{"formula": "Ti4WBi2", "sg": "#140", "xc": "r2SCAN", "largest spin magnetic moment in an atom-centered sphere [μ_B]": 0.21, "average spin splitting within 1 eV below the valence band maximum [eV]": 0.034, "average spin splitting within 1 eV above the conduction band minimum [eV]": 0.041, "maximum spin polarisation of the current [%]": 9, "stabilization energy of the best altermagnetic state over the best competing magnetic state [meV per magnetic atom]": -2.6}
{"formula": "CaGa2Ge2", "sg": "#164", "xc": "r2SCAN", "occupation n_4p per Ge atom": 3.3, "Ge 4p-band center vs. E_F (occupied states) [eV]": -2.96}